First-principles data

Compound & Symmetry & Case & Theory & Result \\
\hline
HfTiSi & I4/mmm & - & r2SCAN & cell volume per atom 17.1 Å3/atom \\
cubic BiCsNa$_2$ & No. 225 & using the CsNa$_2$Sb cell parameters & PBE0-1/3 & calculated minimum direct energy gap 1.720 eV \\
monoclinic As$_5$SbY$_3$Zr$_3$ & No. 8 & - & r2SCAN & calculated band gap 0.00 eV \\
B19 PtV & - & +1.5% [001] uniaxial strain & r2SCAN & density of states N(E) averaged over approximately E$_F$ ± 0.2 eV 0.986 states/eV per atom; average v$_F$ 3.240 10⁵ m/s; strain energy per atom 3.129 meV/atom; uniaxial stress (tension positive) 4.762 GPa \\
YSc2In2N5 & R-3m & - & PET-OMAD-S+D3(BJ) (machine-learned potential) & cell volume per atom 12.0 Å3/atom \\
Ca2SnF8 & C2/m & - & r2SCAN+D3(BJ)-ATM & cell volume per atom 13.7 Å3/atom \\
monoclinic AgAuSb$_4$ & No. 10 & - & optPBE-vdW & density of states N(E) averaged over approximately E$_F$ ± 0.2 eV 0.508 states/eV per atom \\
tetragonal BiGa$_2$P & No. 122 & - & MACE-MPA-0 (machine-learned potential) & cell volume per atom 26.1 Å3/atom \\